Computed values

compound  symmetry  case  method  remark  overall reaction energy per atom removed [eV]
β-ZrF4(100) with one extra ZrF4 unit  -  reaction Zr* + 4 F* + 2 PMe3(g) → ZrF4(PMe3)2(g) at the added Zr atom (originally bonded to 6 F), surface area of 1.54 nm² per cell  HSE06-D3(BJ)//r2SCAN+rVV10  not checked against measurements  0.00
amorphous Al2O3 (7.2 F nm⁻²)  -  reaction Al* + 3 F* + HCOOH(g) → Al vacancy + AlF2(HCOO)(g) + HF(g) at a top Al atom (originally bonded to 2 O and 2 F), surface area of 1.11 nm² per cell  ωB97M-V//r2SCAN+rVV10  r2SCAN+rVV10 missed its lab check on which materials etch; one patch of a glass that a learned potential made; the surface is metastable, as it has a lower form  2.82
(10-14) NiCl2  -  reaction Ni* + 2 Cl* + CH3OH(g) → Ni vacancy + NiCl(OCH3)(g) + HCl(g) at a top Ni atom (originally bonded to 5 Cl), surface area of 1.44 nm² per cell  r2SCAN+rVV10  this method missed its lab check on which materials etch  4.04
bulk ZrF4  C2/c  etch reaction ZrF4(s) + NH3(g) → ZrF4(NH3)(g)  rev-vdW-DF2//r2SCAN+rVV10  only r2SCAN+rVV10 has a lab check's verdict  0.96